Calculated properties

TaNbSi₄ [P2], hafnium atom occupying a niobium lattice site (site 1 of 2), 1 in every 6 substituted by DFT (PBEsol) -> near-Fermi-level density of states (DOS, window half-width ≈ 0.4 eV) 0.301 states/eV per atom
NiCu₃Al₄ [Pmmm], neutral copper vacancy (14-fold site), supercell size: 32 atoms by DFT (r2SCAN) -> near-Fermi-level density of states (DOS, window half-width ≈ 0.4 eV) 0.201 states/eV per atom
NbW₃Se₈ [Pmm2] by r²SCAN+D3(BJ) -> near-Fermi-level density of states (DOS, window half-width ≈ 0.4 eV) 0.239 states/eV per atom
Si₃C [P3m1], nitrogen atom occupying a carbon lattice site, 1 in every 9 substituted by GFN1-xTB (tight binding) -> near-Fermi-level density of states (DOS, window half-width ≈ 0.4 eV) 0.212 states/eV per atom
θ-TaN [P-6m2] by DFT-LDA -> near-Fermi-level density of states (DOS, window half-width ≈ 0.4 eV) 0.074 states/eV per atom
Ta₃Nb₃C₄N₂ [Pm] by TPSS -> near-Fermi-level density of states (DOS, window half-width ≈ 0.4 eV) 0.427 states/eV per atom
Si₄GeC₃ [P-43m] by DFT (r2SCAN) (remark: doubtful) -> near-Fermi-level density of states (DOS, window half-width ≈ 0.4 eV) 0.088 states/eV per atom
Sn₂CGe [P3m1] by DFT (r2SCAN) -> near-Fermi-level density of states (DOS, window half-width ≈ 0.4 eV) 0.190 states/eV per atom
ZrSe₃ [P2₁/m] by PBE+D3(BJ) -> near-Fermi-level density of states (DOS, window half-width ≈ 0.4 eV) 0.143 states/eV per atom
NbSi5C6 [P3m1], B substituting for C (site 4 of 6), 1 in 24 by DFT (PBE) -> near-Fermi-level density of states (DOS, window half-width ≈ 0.4 eV) 0.224 states/eV per atom
Cu₂Al₃ [P-3m1] by DFT (PBEsol) -> near-Fermi-level density of states (DOS, window half-width ≈ 0.4 eV) 0.266 states/eV per atom
Nb₂CO [R-3m] by DFT-LDA -> near-Fermi-level density of states (DOS, window half-width ≈ 0.4 eV) 0.350 states/eV per atom